DFT results

cubic VN
functional: PET-MAD-S 1.6 (machine-learned potential)
bulk modulus B0: 283 GPa
experiment: VN (B1, Fm-3m): bulk modulus 268 GPa (film on MgO substrate)

La2TiO5 (Pnma), +2% biaxial strain in the (001) plane
functional: PBEsol
hole conductivity effective mass (directional harmonic mean): 2.567 m_e
strain energy Es: 6.192 meV per atom
mean in-plane stress σ∥ (positive = tensile): 3.311 GPa

trigonal HfMoN2 (P-3m1, No. 164), -1% isotropic strain within the (11-20) plane
functional: PBE
remark: doubtful
Fermi-surface average of vF: 3.394 10⁵ m/s

cubic Ba2TiSnO6 (Fm-3m, No. 225), under 4 GPa
functional: PBEsol
remark: without LO-TO splitting
highest optical phonon frequency at Γ: 775 cm-1

monoclinic ordered Sc0.8In0.2N (C2/m, No. 12)
functional: PBEsol
lattice parameter along the a axis: 10.54 Å
b: 3.193 Å
lattice parameter c: 7.790 Å
density: 5.299 g cm⁻³
average nearest-neighbor distance: 2.208 Å
conventional unit-cell parameter β: 119.3 °

SrTiO3 (R3m)
functional: WC
calculated band gap: 2.0 eV
experiment: SrTiO3 (perovskite): band gap 3.2 eV (approximate value)

monoclinic ordered W0.75Mo0.25S0.75Se1.25 (Cm, No. 8), +1.6% isotropic strain within the (100) plane
functional: GFN1-xTB (tight binding)
calculated band gap: 1.2 eV

monoclinic AlB3N4 (Pm, No. 6), +5.4% [100]/[010] shear strain
functional: LAK
calculated band gap: 3.6 eV